Simulation summary

Q: What does an optimally tuned hybrid (PBE-based) give for Cs2ZrO3 in Cmcm?
A: The optimally tuned αSR is 23.7 % and the spread Ω of the Wannier function used in the optimal tuning is 1.58 Å².